First-principles data

Crystal	Symmetry	Case	Functional	Cleavage energy [J/m2]
NbSe2	P63/mmc	sheet, 2 layers	PBE+D3(BJ)	0.67